First-principles data

DFT (r2SCAN) run on WPd₄ (space group R-3m) finished: lattice constant a = 2.771 Å, lattice constant c = 33.94 Å, density = 13.45 g/cm³, mean distance to the nearest neighbour = 2.744 Å, shortest distance between two atoms = 2.727 Å
DFT (r2SCAN) run on TiAl3-type TaPd₃, Pb incorporated on the Ta sublattice, sublattice concentration 1/9 finished: lattice constant a = 3.916 Å, lattice constant c = 8.017 Å, mean distance from the doped site to its 12 nearest neighbours = 2.860 Å, change in volume per atom = 1.202 %